Crystal & Symmetry & Method & Result \\
\hline
lead mercury fluoride Pb$_2$HgF$_6$ & P-62m & r2SCAN+rVV10 & formation enthalpy -2.28 eV/atom \\
barium uranium nitride BaUN$_3$ & Pm-3m & DFT-PBE & formation enthalpy -0.99 eV/atom \\
titanium aluminum silicide Ti$_2$Al$_5$Si & I-4m2 & DFT-r2SCAN & shear modulus G 93 GPa; elastic modulus 221 GPa \\
magnesium zinc phosphide MgZnP$_4$ & P2$_1$/c & r2SCAN+rVV10 & mean atomic volume 21.1 Å3/atom \\
GdB2C2 & P4/mbm & DFT-PBE & D$_{calc}$ 6.39 g/cm³; formation energy ΔE$_{cp}$ relative to the most competing phases -45 meV/atom; cohesive energy E$_c$ 6.83 eV/atom; DOS at the Fermi level 0.21 per eV per atom \\
thallium copper iron oxide Tl$_4$Cu$_2$Fe$_4$O$_9$ & P-1 & DFT-r2SCAN & maximum magnetic moment on an individual atom 3.53 μB; J$_s$ 0.00 T; energy advantage of parallel spin alignment over the best alternative arrangement -384 meV per magnetic atom \\
strontium nitride Sr$_2$N & R-3m & DFT-r2SCAN & formation enthalpy -0.68 eV/atom \\
lithium copper arsenide Li$_2$CuAs & F-43m & DFT-HSE06 & computed bandgap 1.37 eV \\
Li3TaS4 & I-42m & r2SCANh & computed bandgap 3.05 eV \\
AgAuF6 & Ia-3 & r2SCAN+rVV10 & mean atomic volume 12.9 Å3/atom \\
Fe2CoAl2 & I4/mmm & DFT-r2SCAN & mean atomic volume 12.1 Å3/atom \\
Na6Ge2O7 & P-421m & DFT-r2SCAN & magnetic moment 0.00 μB per atom \\
sodium neptunium oxide Na$_4$NpO$_5$ & I4/m & DFT-PBE & maximum magnetic moment on an individual atom 0.95 μB; J$_s$ 0.00 T; energy advantage of parallel spin alignment over the best alternative arrangement -2 meV per magnetic atom \\
lanthanum silver fluoride LaAg$_2$F$_9$ & P4/nbm & DFT-r2SCAN & magnetic moment 0.00 μB per atom \\
Mo$_2$K$_2$Br$_5$Cl$_3$ & C2 & rev-vdW-DF2 & D$_{calc}$ 3.79 g/cm³; formation energy ΔE$_{cp}$ relative to the most competing phases 49 meV/atom \\
NbTiSrKO$_6$ & P4mm & DFT-r2SCAN & mean atomic volume 12.5 Å3/atom \\